Simulation summary

* initially bare hexagonal La2O3(0001), after adsorbing 0.8 HBr per nm², 1.20 nm² cell: r2SCAN+rVV10 (remark: from a provisional projection) average ICOHP of the Br-La bonds for added Br coordinated to 1 La -2.19 eV, mean Br-La bond order (ICOBI) for added Br bonded to 1 La 0.38